formula  case  theory  remark  energy of the crystal that it was cut from relative to the bulk monoclinic (P21/c) phase [meV per cation]
free-standing (011) slab of nonpolar orthorhombic (Pbcn) Hf0.5Zr0.5O2 with 3 cation layers  clean slab, Hf and Zr on alternating planes, indexed to a 4.9 × 5.7 × 5.2 Å bulk cell  PBEsol on r2SCAN+rVV10 geometries  not checked against measurements  146.2
a free-standing (011) film of 8 cation layers cut from polar orthorhombic (Pca21) ZrO2  polar axis c, with 1 × (O replaced by 2 Cl) on each face per 38 Å² cell, faces named by its polarization as cut  r2SCAN+rVV10  not checked against measurements  34.8
t-HfO2 (101) slab in vacuum (P42/nmc, 3 cation layers)  indexing cell: 3.6 × 3.6 × 5.2 Å, in-plane lattice: relaxed, reference area: as cut, surfaces: bare  PBEsol on r2SCAN+rVV10 geometries  not checked against measurements  134.8